Compound  Symmetry  Functional  Remark  Result
rhombohedral ordered Cd0.4Hg0.6S0.2Te0.8  R3m  r²SCAN  without LO-TO splitting  highest zone-center phonon frequency 261 cm⁻¹
tetragonal Cs3AgAuI  I4/mmm  r²SCAN  -  mean electron effective mass 0.37 electron masses